Calculated properties

| crystal | system | method | remark | result |
|---|---|---|---|---|
| N at the Σ3 (112)[1-10] symmetric tilt grain boundary (coherent twin) in bcc W | 1.36 solute atoms per nm² | DFT-PBEsol | the same calculation in r2SCAN missed its lab check | segregation energy at the most stable site, relative to the most stable site in bulk W (negative = bound) -1.82 eV |
| Si diffusion along the coincidence interface of W(001) with TiN(001) | domain-matched at 8:9 surface unit cells, 45° twist, TiN carrying strains of -0.2% and -0.2% | DFT-r2SCAN | this method missed its lab check; an idealized interface | segregation energy, E_seg, with respect to the most stable bulk site in W (negative for attraction) -1.91 eV |